Computed values

[PBEsol on HSE06 geometries] diamond cubic Si in Fd-3m, Cu_Si, charge +1, spin 1, about C3v symmetry, nucleus: Cu with 4 Si at 2.35 to 2.42 Å, part of the defect and with the most spin (remark: not checked against measurements; the ground state is unsure; rough, as it's sensitive to the k-mesh): copper-63 quadrupolar coupling constant = -27.3 MHz
[PBEsol on HSE06 geometries] monoclinic HfO2 in P21/c, Cu on Hf's site, charge +1, spin 1, about C1 symmetry, nucleus: Cu with 4 O at 1.80 to 1.84 Å, part of the defect, 1.84 Å from the atom with the most spin (remark: not checked against measurements; a lower, rearranged state exists; the ground state is unsure): copper-63 quadrupolar coupling constant = 69.3 MHz
[PBEsol on HSE06 geometries] anatase (TiO2), Cu_Ti, charge 0, spin 3/2, about C2v symmetry, nucleus: Cu with 6 O at 1.96 to 2.02 Å, part of the defect and with the most spin (remark: not checked against measurements; a lower, rearranged state exists): copper-63 quadrupolar coupling constant = 2.78 MHz
[PBEsol on HSE06 geometries] β-Ga2O3 in C2/m, Cu_Ga, charge +1, spin 3/2, on the Ga site with 6 O at a mean 2.00 Å, about Cs symmetry, nucleus: Cu with 6 O at 1.94 to 2.03 Å, part of the defect and with the most spin (remark: not checked against measurements; not a gapped ground state in this method): copper-63 quadrupolar coupling constant = -5.79 MHz
[PBEsol on HSE06 geometries] Si2N2O in Cmc21, Cu on Si's site, charge +1, spin 2, about C1 symmetry, nucleus: Cu with 1 O at 1.78 Å and 3 N at 1.85 to 1.97 Å, part of the defect and with the most spin (remark: not checked against measurements): copper-63 quadrupolar coupling constant = 12.3 MHz
[r2SCAN on HSE06 geometries] monoclinic ZrO2 in P21/c, Cu on Zr's site, charge 0, spin 1/2, about C1 symmetry, nucleus: Cu with 4 O at 1.81 to 1.89 Å, part of the defect, 3.07 Å from the atom with the most spin (remark: not checked against measurements): copper-63 quadrupolar coupling constant = 80.8 MHz
[r2SCAN on HSE06 geometries] alpha-Al2O3 in R-3c, Cu_i, charge 0, spin 1/2, about C1 symmetry, nucleus: Cu with 6 O at 2.01 to 2.35 Å and 2 Al at 2.12 to 2.28 Å, part of the defect, 2.12 Å from the atom with the most spin (remark: not checked against measurements; this charge is never the stable one): copper-63 quadrupolar coupling constant = -12.2 MHz
[r2SCAN on HSE06 geometries] wurtzite ZnO, nearest-neighbor Cu_Zn–N_O pair, charge +2, spin 1, about Cs symmetry, nucleus: Cu with 2 O at 1.85 Å and 1 N at 1.87 Å, part of the defect, 1.87 Å from the atom with the most spin (remark: not checked against measurements): copper-63 quadrupolar coupling constant = -27.0 MHz
[r2SCAN on HSE06 geometries] α-quartz SiO2 in P3221, Cu on Si's site, charge -2, spin 1/2, about C2 symmetry, nucleus: Cu with 4 O at 1.87 to 1.93 Å, part of the defect and with the most spin (remark: not checked against measurements): copper-63 quadrupolar coupling constant = 114 MHz
[r2SCAN on HSE06 geometries] HfZrO4 in Pc, Cu_Hf, polar orthorhombic phase, Hf and Zr in alternate (001) planes, charge -1, spin 1, about C1 symmetry, nucleus: Cu with 5 O at 1.93 to 2.09 Å, part of the defect and with the most spin (remark: not checked against measurements): copper-63 quadrupolar coupling constant = -15.6 MHz
[PBEsol on HSE06 geometries] α-GaN, Cu_Ga, charge -1, spin 1/2, about Cs symmetry, nucleus: Cu with 4 N at 1.96 to 2.05 Å, part of the defect and with the most spin (remark: not checked against measurements; not a gapped ground state in this method): copper-63 quadrupolar coupling constant = -82.2 MHz
[r2SCAN on HSE06 geometries] zinc-blende SiGe, Cu_i, an ordered alloy, charge 0, spin 1/2, about Td symmetry, nucleus: Cu with 4 Si at 2.45 Å and 6 Ge at 2.80 to 2.81 Å, part of the defect and with the most spin (remark: not checked against measurements; probably depends on the cell's size): copper-63 quadrupolar coupling constant = 0.00 MHz